Computed values

Mn3SnO8 (R-3m) was studied in r2SCAN + SOC, where its μ_orb of Mn (spins ∥ c) equals -0.013 Bohr magnetons.